Calculated properties

| formula | space group | case | functional | formation energy with Fermi level in mid gap [eV] |
|---|---|---|---|---|
| orthorhombic Bi₄Se₃S₃ | Pmc2₁ | selenium-on-bismuth antisite defect, site 2b at 0.5 0.21 0.65, in the growth that favours it most | r2SCAN+rVV10 with HSE06 band edges | 0.71 |